Simulation summary

When NiZnLaGe2(100) surface (I-4m2, No. 119) (6.2 Å film) is calculated with PBEsol, the calculated band gap is 0.00 eV.